First-principles data

Formula & Space group & Case & Method & Result \\
\hline
Cu3Ir & I4/mmm & - & PBEsol & density of states within about 0.2 eV of the Fermi energy 0.815 states/eV per atom; Fermi-surface average of v_F 2.336 10⁵ m/s; Hill-averaged shear modulus G_H 62.71 GPa; isotropic Young's modulus in the Voigt–Reuss–Hill (VRH) scheme 171.5 GPa; single-crystal elastic constant C11 252.7 GPa; single-crystal elastic constant C12 198.8 GPa \\
SbO2At & Cmcm & +2% biaxial strain in the (001) plane & optB86b-vdW & density of states within about 0.2 eV of the Fermi energy 0.433 states/eV per atom \\
Ca3AlO & Pm-3m & [110] axis strained uniaxially by -0.5% & r2SCAN & density of states within about 0.2 eV of the Fermi energy 0.637 states/eV per atom \\
Ca2Au3Si & Pmm2 & in the unit cell of Sr2Au3Si & rMS-RPBEl & density of states within about 0.2 eV of the Fermi energy 0.540 states/eV per atom \\
Sr2PdAgP2 & P-6m2 & - & r2SCAN & density of states within about 0.2 eV of the Fermi energy 0.202 states/eV per atom; Drude ħω_p (rms average over x, y and z) 3.697 eV; Drude ħω_p (ab-plane component) 4.527 eV; bare c-axis plasma frequency ω_p,c 0.146 eV; orientation-averaged ρλ product 28.23 10⁻¹⁶ Ω m²; basal-plane ρλ 18.83 10⁻¹⁶ Ω m² \\
ε-tricobalt nitride & - & [0001] axis strained uniaxially by +1.5% & LDA & density of states within about 0.2 eV of the Fermi energy 1.333 states/eV per atom; electron spin polarization in an energy window around E_F -39.03 %; maximum local spin moment 0.770 μ_B \\
Ti5Rh4Al & P4/mmm & - & r2SCAN & density of states within about 0.2 eV of the Fermi energy 1.077 states/eV per atom \\
Zr2Al & I4/mcm & - & LDA (VWN) & density of states within about 0.2 eV of the Fermi energy 1.189 states/eV per atom \\